First-principles data

HSE06 on r2SCAN geometries predicts that an O atom (bonded to 1 In, 1 Ga and 1 Zn; 3.47 Å from the defect) at interstitial H (charge -1; as H on metal; nearest metals In at 1.8 Å, Ga at 2.7 Å, Zn at 2.8 Å, Ga at 3.1 Å and In at 3.3 Å) in low-density amorphous InGaZnO<sub>4</sub> (4.75 g/cm³) (remark: such values missed their lab check; a learned potential made the glass; usually not the lowest form at this charge) has a ¹⁷O quadrupolar coupling constant C_Q of 5.42 MHz.